At the DFT (r2SCAN) level, Pd6PtAu5 in Cmmm, no. 65 shows an average partial charge on palladium by Bader partitioning of 0.09 e, an average partial charge on platinum by Bader partitioning of -0.15 e and an average partial charge on gold by Bader partitioning of -0.08 e. At the DFT (r2SCAN) level, PtAgAu2 in Cmmm, no. 65 shows an average partial charge on platinum by Bader partitioning of -0.15 e, an average partial charge on silver by Bader partitioning of 0.31 e and an average partial charge on gold by Bader partitioning of -0.08 e. According to r2SCAN+rVV10, LaBi2 in Cmmm has an average partial charge on lanthanum by Bader partitioning of 1.43 e and an average partial charge on bismuth by Bader partitioning of -0.71 e. At the r2SCAN+rVV10 level, C4H12Br4PtS2 in P2_1/c, no. 14 shows an average partial charge on platinum by Bader partitioning of 0.61 e, an average partial charge on carbon by Bader partitioning of -0.16 e, an average partial charge on hydrogen by Bader partitioning of 0.09 e, an average partial charge on sulfur by Bader partitioning of 0.19 e and an average partial charge on bromine by Bader partitioning of -0.35 e. At the DFT (r2SCAN) level, Ti2VMo3 in Cmmm, no. 65 shows an average partial charge on titanium by Bader partitioning of 1.08 e, an average partial charge on vanadium by Bader partitioning of 0.60 e and an average partial charge on molybdenum by Bader partitioning of -0.92 e. According to r2SCAN+rVV10, YPuNBr3 in C2/m, no. 12 has an average partial charge on yttrium by Bader partitioning of 2.00 e, an average partial charge on plutonium by Bader partitioning of 1.87 e, an average partial charge on nitrogen by Bader partitioning of -1.76 e and an average partial charge on bromine by Bader partitioning of -0.70 e. At the DFT (r2SCAN) level, Ba2Ru2Ge2N in C2/m, no. 12 shows an average partial charge on barium by Bader partitioning of 1.27 e, an average partial charge on ruthenium by Bader partitioning of -0.18 e, an average partial charge on germanium by Bader partitioning of -0.50 e and an average partial charge on nitrogen by Bader partitioning of -1.17 e. According to DFT (r2SCAN), BaPd4Sn2 in I4/mcm, no. 140 has an average partial charge on barium by Bader partitioning of 1.27 e, an average partial charge on palladium by Bader partitioning of -0.53 e and an average partial charge on tin by Bader partitioning of 0.42 e. According to DFT (r2SCAN), Ti3SnN2 in P6_3/mmc, no. 194 has an average partial charge on titanium by Bader partitioning of 1.56 e, an average partial charge on tin by Bader partitioning of -0.93 e and an average partial charge on nitrogen by Bader partitioning of -1.88 e. According to DFT (r2SCAN), La2Fe2Co15 in R-3m, no. 166 has an average partial charge on lanthanum by Bader partitioning of 1.41 e, an average partial charge on iron by Bader partitioning of 0.28 e and an average partial charge on cobalt by Bader partitioning of -0.23 e. At the DFT (r2SCAN) level, CoNiCu2 in R3m shows an average partial charge on cobalt by Bader partitioning of 0.10 e, an average partial charge on nickel by Bader partitioning of -0.08 e and an average partial charge on copper by Bader partitioning of -0.01 e. According to r2SCAN+rVV10, Ag3AlTe4 in I-42m, no. 121 has an average partial charge on silver by Bader partitioning of 0.14 e, an average partial charge on aluminum by Bader partitioning of 1.97 e and an average partial charge on tellurium by Bader partitioning of -0.59 e. According to DFT (r2SCAN), TlAc2InO6 in P2_1/c, no. 14 has an average partial charge on thallium by Bader partitioning of 1.55 e, an average partial charge on indium by Bader partitioning of 1.92 e, an average partial charge on actinium by Bader partitioning of 2.28 e and an average partial charge on oxygen by Bader partitioning of -1.34 e. According to DFT (r2SCAN), Ca2Au6In in P-3m1 has an average partial charge on calcium by Bader partitioning of 1.49 e, an average partial charge on gold by Bader partitioning of -0.60 e and an average partial charge on indium by Bader partitioning of 0.65 e. At the r2SCAN+rVV10 level, Ba2PAt in R-3m shows an average partial charge on barium by Bader partitioning of 1.35 e, an average partial charge on phosphorus by Bader partitioning of -1.90 e and an average partial charge on astatine by Bader partitioning of -0.79 e. According to DFT (r2SCAN), CuInCrS4 in Imma, no. 74 has an average partial charge on copper by Bader partitioning of 0.68 e, an average partial charge on indium by Bader partitioning of 1.42 e, an average partial charge on chromium by Bader partitioning of 1.42 e and an average partial charge on sulfur by Bader partitioning of -0.88 e. According to r2SCAN+rVV10, S in P3_221, no. 154 has an average partial charge on sulfur by Bader partitioning of 0.00 e. At the DFT (r2SCAN) level, UBe13 in Fm-3c, no. 226 shows an average partial charge on uranium by Bader partitioning of 1.28 e and an average partial charge on beryllium by Bader partitioning of -0.10 e. According to DFT (r2SCAN), Ga5Al in I4/mcm, no. 140 has an average partial charge on gallium by Bader partitioning of -0.16 e and an average partial charge on aluminum by Bader partitioning of 0.79 e. At the DFT (r2SCAN) level, Ba2PdPt2 in Immm, no. 71 shows an average partial charge on barium by Bader partitioning of 1.23 e, an average partial charge on palladium by Bader partitioning of -0.54 e and an average partial charge on platinum by Bader partitioning of -0.96 e. According to DFT (r2SCAN), Sr2AgZn2 in C2/m, no. 12 has an average partial charge on strontium by Bader partitioning of 1.31 e, an average partial charge on silver by Bader partitioning of -1.01 e and an average partial charge on zinc by Bader partitioning of -0.80 e. According to r2SCAN+U, CaCu3Cr2Sb2O12 in Pn-3 has an average partial charge on calcium by Bader partitioning of 1.61 e, an average partial charge on copper by Bader partitioning of 1.21 e, an average partial charge on chromium by Bader partitioning of 1.93 e, an average partial charge on antimony by Bader partitioning of 3.08 e and an average partial charge on oxygen by Bader partitioning of -1.27 e. According to r2SCAN+rVV10, C10H18Cl2N2O4Zn in C2/c, no. 15 has an average partial charge on nitrogen by Bader partitioning of -1.12 e, an average partial charge on hydrogen by Bader partitioning of 0.16 e, an average partial charge on zinc by Bader partitioning of 1.26 e, an average partial charge on carbon by Bader partitioning of 0.46 e, an average partial charge on oxygen by Bader partitioning of -1.27 e and an average partial charge on chlorine by Bader partitioning of -0.69 e. At the DFT (r2SCAN) level, K3Pr2PmO6 in C2/m, no. 12 shows an average partial charge on potassium by Bader partitioning of 0.81 e, an average partial charge on praseodymium by Bader partitioning of 2.11 e, an average partial charge on promethium by Bader partitioning of 2.10 e and an average partial charge on oxygen by Bader partitioning of -1.46 e.